First-principles data

the aqueous reaction SiH2F(GeH3) + H2O → SiHF(OH)(GeH3) + H2, undissociated molecules at 1 mol/L in pure water, no explicit solvent; ωB97M-V/SMD//B3LYP-D4 (remark: checked against only a few measurements); reaction Gibbs energy Δ_rG at 25 °C -82.2 kJ mol⁻¹; Δ_rE (electronic) -70.1 kJ mol⁻¹
reaction of Si(NH2)2(SiH3)(NHSiH3) with H2O in water to give SiH3(NH2) and Si(OH)(NH2)2(SiH3), undissociated molecules at 1 mol/L in pure water, no explicit solvent; ωB97M-V/C-PCM//B3LYP-D4 (remark: checked against only a few measurements); reaction Gibbs energy Δ_rG at 25 °C -43.3 kJ mol⁻¹
aqueous reaction CH3C(O)OOH + H15FSi10 (SMILES F[Si]12[SiH2][SiH]3[SiH2][SiH]([SiH2][SiH]([SiH2]3)[SiH2]1)[SiH2]2) → CH3COOH + H15FOSi10 (SMILES F[Si]12O[SiH2][SiH]3[SiH2][SiH]([SiH2][SiH]([SiH2]3)[SiH2]1)[SiH2]2), undissociated molecules at 1 mol/L in pure water, no explicit solvent; PBE0-D3(BJ)/SMD//B3LYP-D4 (remark: checked against only a few measurements); reaction Gibbs energy Δ_rG at 25 °C -474.5 kJ mol⁻¹
aq. reaction forming AsF(OH)2 plus As(OH)3 from HF plus As(OH)2(OAs(OH)2), undissociated molecules at 1 mol/L in pure water, no explicit solvent; ωB97M-V/SMD//B3LYP-D4 (remark: checked against only a few measurements; the continuum hydrates HF too weakly); reaction Gibbs energy Δ_rG at 25 °C -40.6 kJ mol⁻¹; Δ_rE (electronic) -20.7 kJ mol⁻¹
reaction of H2O with SiH(OSiH3)3 in water to give Si(OH)(OSiH3)3 and H2, undissociated molecules at 1 mol/L in pure water, no explicit solvent; ωB97M-V/C-PCM//B3LYP-D4 (remark: checked against only a few measurements); reaction Gibbs energy Δ_rG at 25 °C -93.2 kJ mol⁻¹
reaction of NH2OH with Si(OH)(SiH3)3 in water to give Si(OH)(ONH2)(SiH3)2 and SiH4, undissociated molecules at 1 mol/L in pure water, no explicit solvent; PBE0-D3(BJ)/SMD//B3LYP-D4 (remark: checked against only a few measurements); reaction Gibbs energy Δ_rG at 25 °C -67.5 kJ mol⁻¹
reaction of HF with Si(OH)(OSiH3)2(NHSiH3) in water to give SiH3(NH2) and SiF(OH)(OSiH3)2, undissociated molecules at 1 mol/L in pure water, no explicit solvent; ωB97M-V/SMD//B3LYP-D4 (remark: checked against only a few measurements; the continuum hydrates HF too weakly); reaction Gibbs energy Δ_rG at 25 °C -66.9 kJ mol⁻¹; Δ_rE (electronic) -57.8 kJ mol⁻¹
the aqueous reaction HCl + Ge(OH)4 → H2O + GeCl(OH)3, undissociated molecules at 1 mol/L in pure water, no explicit solvent; PBE0-D3(BJ)/SMD//B3LYP-D4 (remark: checked against only a few measurements); reaction Gibbs energy Δ_rG at 25 °C -31.4 kJ mol⁻¹
aqueous reaction Si(OH)3(C≡CH) + H2O → C2H2 + Si(OH)4, undissociated molecules at 1 mol/L in pure water, no explicit solvent; PBE0-D3(BJ)/SMD//B3LYP-D4 (remark: checked against only a few measurements); reaction Gibbs energy Δ_rG at 25 °C -60.9 kJ mol⁻¹
the aqueous reaction Si(OH)(NH2)(SiH3)2 + H2O2 → Si(OH)(NH2)(SiH3)(OSiH3) + H2O, undissociated molecules at 1 mol/L in pure water, no explicit solvent; ωB97M-V/SMD//B3LYP-D4 (remark: checked against only a few measurements); reaction Gibbs energy Δ_rG at 25 °C -539.5 kJ mol⁻¹; Δ_rE (electronic) -556.1 kJ mol⁻¹
reaction of NH2OH with GeH2(GeH3)2 in water to give GeH2(GeH3)(ONH2) and GeH4, undissociated molecules at 1 mol/L in pure water, no explicit solvent; LC-ωPBE-D3(BJ)/SMD//B3LYP-D4 (remark: checked against only a few measurements); reaction Gibbs energy Δ_rG at 25 °C 20.1 kJ mol⁻¹
reaction of CH3C(O)OOH with Ge(OH)(SiH3)3 in water to give CH3COOH and Ge(OH)(SiH3)2(OSiH3), undissociated molecules at 1 mol/L in pure water, no explicit solvent; LC-ωPBE-D3(BJ)/SMD//B3LYP-D4 (remark: checked against only a few measurements); reaction Gibbs energy Δ_rG at 25 °C -437.4 kJ mol⁻¹
the aqueous reaction NH2OH + SiH(SiH3)3 → Si(ONH2)(SiH3)3 + H2, undissociated molecules at 1 mol/L in pure water, no explicit solvent; DLPNO-CCSD(T)/CBS//B3LYP-D4 plus ωB97M-V/SMD solvation (remark: checked against only a few measurements); reaction Gibbs energy Δ_rG at 25 °C -29.8 kJ mol⁻¹
Si(CH3)3(NHSi(OH)3) + H2O → Si(CH3)3(NH2) + Si(OH)4 (in water), undissociated molecules at 1 mol/L in pure water, no explicit solvent; LC-ωPBE-D3(BJ)/SMD//B3LYP-D4 (remark: checked against only a few measurements); reaction Gibbs energy Δ_rG at 25 °C -29.8 kJ mol⁻¹
aqueous reaction H3PO4 + Ga(OH)2(NHGa(OH)2(H2O))(H2O) → P(O)(OH)2(OGa(OH)2(H2O)) + Ga(OH)2(NH2)(H2O), undissociated molecules at 1 mol/L in pure water, no explicit solvent; LC-ωPBE-D3(BJ)/SMD//B3LYP-D4 (remark: checked against only a few measurements); reaction Gibbs energy Δ_rG at 25 °C -48.8 kJ mol⁻¹
reaction of H3PO4 with Ge(OH)3(OGeF3) in water to give P(O)(OH)2(OGeF3) and Ge(OH)4, undissociated molecules at 1 mol/L in pure water, no explicit solvent; ωB97M-V/C-PCM//B3LYP-D4 (remark: checked against only a few measurements); reaction Gibbs energy Δ_rG at 25 °C 18.4 kJ mol⁻¹
aq. reaction forming Sn(OH)3(OOH) plus Sn(OH)3(CH3) from H2O2 plus Sn(OH)2(CH3)(OSn(OH)3), undissociated molecules at 1 mol/L in pure water, no explicit solvent; ωB97M-V/SMD//B3LYP-D4 (remark: checked against only a few measurements); reaction Gibbs energy Δ_rG at 25 °C 13.8 kJ mol⁻¹; Δ_rE (electronic) 34.2 kJ mol⁻¹
reaction between H2SO4 and In(OH)2(AsH2)(H2O) in aqueous solution giving S(O)2(OH)(OIn(OH)2(H2O)) and AsH3, undissociated molecules at 1 mol/L in pure water, no explicit solvent; ωB97M-V/C-PCM//B3LYP-D4 (remark: checked against only a few measurements); reaction Gibbs energy Δ_rG at 25 °C -21.4 kJ mol⁻¹
the aqueous reaction H2O + B(OH)2(OB(OH)2) → B(OH)3 + B(OH)3, undissociated molecules at 1 mol/L in pure water, no explicit solvent; LC-ωPBE-D3(BJ)/SMD//B3LYP-D4 (remark: checked against only a few measurements); reaction Gibbs energy Δ_rG at 25 °C -20.3 kJ mol⁻¹
aqueous reaction H2O2 + H16O2Si10 (SMILES O[Si]1(O)[SiH]2[SiH2][SiH]3[SiH2][SiH]([SiH2]2)[SiH2][SiH]1[SiH2]3) → H2O + H16O3Si10 (SMILES O[Si]1(O)O[SiH]2[SiH2][SiH]3[SiH2][SiH]([SiH2]2)[SiH2][SiH]1[SiH2]3), undissociated molecules at 1 mol/L in pure water, no explicit solvent; ωB97M-V/SMD//B3LYP-D4 (remark: checked against only a few measurements); reaction Gibbs energy Δ_rG at 25 °C -515.2 kJ mol⁻¹; Δ_rE (electronic) -531.0 kJ mol⁻¹
aqueous reaction Si(CH3)3(OSi(OH)3) + H2SO4 → Si(CH3)3(OS(O)2(OH)) + Si(OH)4, undissociated molecules at 1 mol/L in pure water, no explicit solvent; r²SCAN-D4/SMD//B3LYP-D4 (remark: checked against only a few measurements); reaction Gibbs energy Δ_rG at 25 °C -3.8 kJ mol⁻¹
reaction of H2O2 with SiBr(SiH3)3 in water to give HBr and Si(OOH)(SiH3)3, undissociated molecules at 1 mol/L in pure water, no explicit solvent; PBE0-D3(BJ)/SMD//B3LYP-D4 (remark: checked against only a few measurements); reaction Gibbs energy Δ_rG at 25 °C 49.3 kJ mol⁻¹
reaction of CH3C(O)OOH with Si(OH)(SiH3)2(SnH3) in water to give CH3COOH and Si(OH)(SiH3)(SnH3)(OSiH3), undissociated molecules at 1 mol/L in pure water, no explicit solvent; LC-ωPBE-D3(BJ)/SMD//B3LYP-D4 (remark: checked against only a few measurements); reaction Gibbs energy Δ_rG at 25 °C -507.9 kJ mol⁻¹
reaction of Si(OH)2(CH3)2 with HF in water to give SiF(OH)(CH3)2 and H2O, undissociated molecules at 1 mol/L in pure water, no explicit solvent; r²SCAN-D4/SMD//B3LYP-D4 (remark: checked against only a few measurements; the continuum hydrates HF too weakly); reaction Gibbs energy Δ_rG at 25 °C -44.8 kJ mol⁻¹
the aqueous reaction HOOCCOOH + Zn(OH)(OIn(OH)2(H2O))(H2O)2 → Zn(OH)(OC(O)(C(O)(OH)))(H2O)2 + In(OH)3(H2O), undissociated molecules at 1 mol/L in pure water, no explicit solvent; DLPNO-CCSD(T)/CBS//B3LYP-D4 plus ωB97M-V/SMD solvation (remark: checked against only a few measurements); reaction Gibbs energy Δ_rG at 25 °C -10.7 kJ mol⁻¹
reaction of CH3C(O)OOH with SiH(GeH3)(SiH3)2 in water to give CH3COOH and SiH(SiH3)2(OGeH3), undissociated molecules at 1 mol/L in pure water, no explicit solvent; ωB97M-V/SMD//B3LYP-D4 (remark: checked against only a few measurements); reaction Gibbs energy Δ_rG at 25 °C -406.9 kJ mol⁻¹; Δ_rE (electronic) -412.0 kJ mol⁻¹
aqueous reaction Si(NH2)3(NHSi(NH2)3) + H3PO4 → Si(NH2)4 + Si(NH2)3(OP(O)(OH)2), undissociated molecules at 1 mol/L in pure water, no explicit solvent; ωB97M-V/SMD//B3LYP-D4 (remark: checked against only a few measurements); reaction Gibbs energy Δ_rG at 25 °C -78.3 kJ mol⁻¹; Δ_rE (electronic) -87.5 kJ mol⁻¹
reaction of HF with SiF3(NH2) in water to give SiF4 and NH3, undissociated molecules at 1 mol/L in pure water, no explicit solvent; r²SCAN-D4/SMD//B3LYP-D4 (remark: checked against only a few measurements; the continuum hydrates HF too weakly); reaction Gibbs energy Δ_rG at 25 °C -49.4 kJ mol⁻¹
reaction of CH3C(O)OOH with SiH(OH)(SiH3)2 in water to give CH3COOH and SiH(OH)(SiH3)(OSiH3), undissociated molecules at 1 mol/L in pure water, no explicit solvent; ωB97M-V/SMD//B3LYP-D4 (remark: checked against only a few measurements); reaction Gibbs energy Δ_rG at 25 °C -530.8 kJ mol⁻¹; Δ_rE (electronic) -539.5 kJ mol⁻¹
reaction between H3PO4 and SiCl(OSiH3)3 in aqueous solution giving SiCl(OSiH3)2(OP(O)(OH)2) and SiH3(OH), undissociated molecules at 1 mol/L in pure water, no explicit solvent; ωB97M-V/C-PCM//B3LYP-D4 (remark: checked against only a few measurements); reaction Gibbs energy Δ_rG at 25 °C 25.7 kJ mol⁻¹
the aqueous reaction H3PO4 + [Si(OH)3(OIn(OH)3)]⁻ → [P(O)(OH)2(OIn(OH)3)]⁻ + Si(OH)4, undissociated molecules at 1 mol/L in pure water, no explicit solvent; r²SCAN-D4/SMD//B3LYP-D4 (remark: checked against only a few measurements); reaction Gibbs energy Δ_rG at 25 °C -46.8 kJ mol⁻¹
reaction of CH3C(O)OOH with Ge(SiH3)3(SiH2OH) in water to give CH3COOH and Ge(SiH3)3(OSiH2OH), undissociated molecules at 1 mol/L in pure water, no explicit solvent; DLPNO-CCSD(T)/CBS//B3LYP-D4 plus ωB97M-V/SMD solvation (remark: checked against only a few measurements); reaction Gibbs energy Δ_rG at 25 °C -438.0 kJ mol⁻¹